{"formula": "HfF4(100) with one added HfF4 unit", "case": "reaction Hf* + 4 F* + 4 HBr(g) → HfBr4(g) + 4 HF(g) at the added Hf atom (originally bonded to 6 F), 1.52 nm² cell", "xc": "HSE06-D3(BJ)//r²SCAN+rVV10", "remark": "r2SCAN+rVV10 missed its lab check on which materials etch", "overall reaction energy per atom removed [eV]": 2.10}
{"formula": "ZrO₂(-111) (monoclinic, fluorinated surface, 18.0 F/nm²)", "case": "reaction Zr* + 4 F* + 3 SiBr4(g) → Zr vacancy + ZrFBr3(g) + 3 SiFBr3(g) at a top Zr atom (originally bonded to 6 F; already out on the surface, 6.4 Å from its lattice site), 1.33 nm² supercell with the surface rebuilt", "xc": "HSE06-D3(BJ)//r²SCAN+rVV10", "remark": "r2SCAN+rVV10 missed its lab check on which materials etch; the surface has many rebuilt forms, and lower ones may exist; the surface is metastable, as it has a lower form", "overall reaction energy per atom removed [eV]": 1.58}
{"formula": "6-fold site of α-AlF₃(01-12)", "case": "reaction Al* + 3 F* + PMe3(g) → Al vacancy + AlF3(PMe3)(g) at a top Al atom (originally bonded to 6 F), surface area of 1.92 nm² per cell", "xc": "RPBE//r²SCAN+rVV10", "remark": "not checked against measurements", "overall reaction energy per atom removed [eV]": 2.01}